Calculated properties

Calculations on the recoil ejection of SiH3 from the surface of silicon (110) terminated by hydrogen on each top silicon atom, then given 6.4 more hydrogen atoms per nm² (SiH3 recoiling as a unit along the outward normal, bound to the surface by 1 Si–Si bond, its Si initially 1.36 Å below the uppermost atom, 1.25 nm² supercell at 0 K) with r2SCAN meta-GGA (remark: Bader's method divides the host's own bonds unreliably) yield a net atomic charge from Bader analysis of the Si atom about to be kicked of 1.92 e and an average net atomic charge (Bader) per Si atom bonded to it before the recoil is applied of 1.21 e.